First-principles data

Rh(111) with its terrace covered by 1.0 F per nm², etch step *Rh + *F → RhF(g) (the Rh is an adatom, and takes F from the terrace), 0.99 nm² surface cell | RPBE//r2SCAN+rVV10 (remark: not checked against measurements; its electronic state is in doubt; r2SCAN+rVV10's magnetism here may be an artefact) | ΔE to the adsorbed final state, prior to desorption -0.17 eV | reaction energy to the adsorbed product in its most stable configuration found -0.81 eV
w-GaN:B with B at 8.33% of cation sites, ε = +3% (biaxial), (0001) film, Ga₄₄B₄N₄₈ SQS supercell, collective wurtzite-to-wurtzite inversion via the layered-hexagonal geometry | r2SCAN+rVV10 (remark: this method missed its lab check; real films switch at far lower fields) | intrinsic Ec from the steepest slope of the path (forward) 35.0 MV/cm | intrinsic switching field from the maximum slope of the energy path, backward 34.9 MV/cm
CO₂ on Ru(0001)-(1×1)-H with H in fcc hollow sites, non-dissociative adsorption, θ = 0.99 nm⁻² | r2SCAN+rVV10 | substrate deformation energy E_def,sub 0.00 eV | ΔE_def of the adsorbate 0.00 eV | interaction energy of adsorbate and substrate frozen in their adsorbed geometries -0.20 eV | nonlocal correlation contribution to the adsorption energy (dispersion) -0.14 eV | change in zero-point vibrational energy on adsorption 0.01 eV | ω_max of the adsorbate (harmonic) 2401 cm⁻¹
glassy ZrO₂, one Kr atom, site of lowest insertion energy in one supercell, nearest atom of the unperturbed glass 2.08 Å from its center, tightest contact Kr–O 2.70 Å, thermal motion neglected | r2SCAN+rVV10 (remark: a learned potential made the glass) | QTAIM charge of Kr 0.00 e | largest single-atom displacement of the glass network 0.65 Å | energy cost of deforming the glass 0.76 eV